DFT results

amorphous SiO2 with 4.1 OH per nm², etch step (*O)2SiF2 + HCl(g) + NH3(g) → (*O)SiClF2 + *OH + NH3(g) (HCl breaking the Si-O back bond, with NH3 as the proton's relay; once the site has reacted with 1 HF), at the Si that starts bonded to F at 1.57, F at 1.58, O at 1.60 and O at 1.61 Å, whose 1.61 Å bond breaks, 1.45 nm² cell by HSE06-D3(BJ)//r2SCAN+rVV10 (remark: not checked against measurements; a proton is already shared or passed in the adsorbed state; one patch of a glass that a learned potential made; one site of one small amorphous model; the surface is metastable, as it has a lower form) → co-adsorption energy of the two reactant molecules (negative if bound) -2.07 eV